DFT results

According to PBEsol ΔSCF on r2SCAN+rVV10 geometries, a surface Zr atom (bonded to 6 O, and to N of the adsorbate; 1.2 Å below the adsorbate-free surface's top heavy atom) beside the adsorbed product of the step O-Zr(C5H5)(NMe2)2* → O-Zr(C5H5)(NMeCH2)* + HNMe2 (earlier: ZrCp(NMe2)3 binds at O-H and loses NMe2 as HNMe2) on hydroxylated (-111) face of monoclinic-phase ZrO2 bearing 4.5 bridging OH groups per square nanometer (surface coverage 0.75 nm⁻²) (remark: its lab check passed, but had no case like this; the product may have lower forms; less sure, as electrons probably drifted into a level that the hole pulls down; less sure for a transition metal in a compound) has a Zr 3d5/2 core-level shift with respect to the substrate line of 0.01 eV.